Computed values

## β-ZrF4(100) with one added ZrF4 unit, ligand transfer F* + SiCl4 → Cl* + SiFCl3, which hands Cl to the added Zr atom (originally bonded to 6 F; already with 2 Cl in place of as many F), 1.54 nm² cell
transition-state theory on r2SCAN+rVV10 results
remark: this method missed its lab check on barriers; the products lie above the transition state
log10 of the rate in s⁻¹ at which a free site reacts over the barrier with the gas at 1 Torr, 150 °C: -2.8
log10 of the rate in s⁻¹ at which a free site reacts over the barrier with the gas at 1 Torr, 250 °C: -2.3
log10 of the rate in s⁻¹ at which a free site reacts over the barrier with the gas at 1 Torr, 350 °C: -1.8
lg(k/s⁻¹) at 150 °C, reactant already adsorbed: 2.2
lg(k/s⁻¹) at 250 °C, reactant already adsorbed: 3.9
lg(k/s⁻¹) at 350 °C, reactant already adsorbed: 5.1